Simulation summary

compound, symmetry, system, functional, remark, result
tetragonal Be3Zr2O7, "P-42_1m, No. 113", -, r2SCAN, -, shear modulus 115 GPa; Young's modulus of elasticity 289 GPa
triclinic C12H14BN, "P1, No. 1", -, r²SCAN+D4, -, net spin moment 0.00 μB/atom
orthorhombic Hf3AlN, "Cmcm, No. 63", -, r2SCAN, -, net spin moment 0.00 μB/atom
Cs3VO4, P21/m, -, r2SCAN, -, crystallographic density Dx 4.59 g/cm³; cohesive energy 4.61 eV per atom
CuBe2GaS4, I-4, carriers: electrons, "PBEsol, with HSE06's band energies", -, acoustic phonon contribution to electron resistivity (to the nearest 5%) 0.00 %; electron density-of-states effective mass (HSE06) 0.61 m_0
hexagonal ZrTiSi, "P-62m, No. 189", -, r2SCAN, -, crystallographic density Dx 5.26 g/cm³; decomposition energy (negative if stable) -47 meV atom⁻¹; cohesive energy 5.86 eV per atom; electronic density of states at the Fermi level N(EF) 0.52 per eV per atom
orthorhombic Li2Si3O7, "Cmc2_1, No. 36", -, r2SCAN, -, crystallographic density Dx 2.49 g/cm³; decomposition energy (negative if stable) 21 meV atom⁻¹; cohesive energy 5.95 eV per atom
hexagonal YScTi, "P6_3/mmc, No. 194", -, "r²SCAN, from the Fermi surface", -, average Drude plasma frequency 1.65 eV
hexagonal CaCu4Au(10-10) surface, "P-6m2, No. 187", differently terminated, r2SCAN, -, E_surf 1.21 J/m²
tetragonal Tl2Ba2Pb2Mg3Ge4S16, "I-42d, No. 122", -, HSE06, -, calculated smallest valence-to-conduction band separation at the same k-point 3.21 eV; crystallographic density Dx 4.39 g/cm³; decomposition energy (negative if stable) 17 meV atom⁻¹
monoclinic Si2Te3(11-1) surface, "Cm, No. 8", -, r2SCAN, -, E_surf 0.23 J/m²
monoclinic PdSiS3, "C2/m, No. 12", -, HSE06, -, calculated smallest valence-to-conduction band separation at the same k-point 2.63 eV
rhombohedral LiScPt2Be8, "R3m, No. 160", "temperature: 300, mass of: Sc, mass: 175.0", "Boltzmann equation in PET-MAD, on a structure that the potential relaxed and DFT didn't, with Sc's mass set to 175", -, "average lattice thermal conductivity at 300 K from the Boltzmann transport equation (machine-learned potential, mass of one element changed) 6.18 W/mK; κL along the highest-κL direction with one element's mass modified (BTE, MLIP, 300 K) 6.77 W/mK; Boltzmann-transport lattice thermal conductivity κl along the poorest-conducting direction at 300 K from a machine-learned force field after mass substitution on one element 5.01 W/mK; ratio of maximum to minimum directional lattice thermal conductivity at 300 K from the Boltzmann transport equation with a machine learning potential and a modified atomic mass for one element 1.35; average isotopically pure lattice thermal conductivity at 300 K (BTE, machine-learning potential, atomic mass of one element changed) 6.24 W/mK; average phonon linewidth-to-frequency ratio at 300 K from the Boltzmann transport equation using a machine-learned potential with the mass of one element altered 1.10 %"
triclinic Ba2Mn3GaGeAs3, "P1, No. 1", "j: 1.1, double counting: fixed, bands: r2scan, kelvin: 600", "r²SCAN+DMFT at 600 K with J = 1.1 eV and a fixed double counting, paramagnetic, with an assumed rate for phonons", -, DMFT resistivity in the paramagnetic state at 600 K 4386 uOhm cm
monoclinic Cu4CdZnO8, "P2/c, No. 13", -, "derived from AMSET without the carriers' screening of phonons (r²SCAN's bands fitted to HSE06's, with spin-orbit coupling), and from the phonons' Boltzmann equation (r²SCAN)", -, "figure of merit zT at 900 K and optimal electron doping, with κl scaled from its 300 K value 0.43"
orthorhombic Cd2ZnSe2S, "Cmc2_1, No. 36", -, HSEsol, without LO-TO splitting, highest phonon wavenumber at q = 0 (without LO–TO splitting) 309 1/cm
cubic HgCdTe2, "F-43m, No. 216", -, r²SCAN+rVV10, -, crystallographic density Dx 6.80 g/cm³; decomposition energy (negative if stable) 4 meV atom⁻¹; cohesive energy 2.10 eV per atom
cubic Mg3Ni20B6, "Fm-3m, No. 225", -, PBEsol, -, net spin moment 0.00 μB/atom
α-NaFeO2-type SrHfN2, R-3m, -, HSE06, -, net spin moment 0.00 μB/atom
TaWC2, P-6m2, -, r2SCAN, -, formation energy -0.21 eV per atom
CaPt2Be2, I4/mmm, -, r2SCAN, -, formation energy -0.79 eV per atom
hexagonal YScO3, "P6_3cm, No. 185", -, r2SCAN, -, shear modulus 76 GPa; Young's modulus of elasticity 197 GPa
hexagonal ZnB4N4, "P-6m2, No. 187", -, r²SCAN+rVV10, -, width of the transparency window above the lowest plasmon 0.91 eV; width of the hyperbolic energy window 0.36 eV; C* 16; CIE 1976 lightness (L*) 45; red–green coordinate a* -6; CIE 1976 colour parameter b* -15
tetragonal TaReSi4, "P4/mmm, No. 123", -, "r²SCAN, with independent particles", -, film extinction coefficient at 365 nm 2.37; n_film(365 nm) 4.29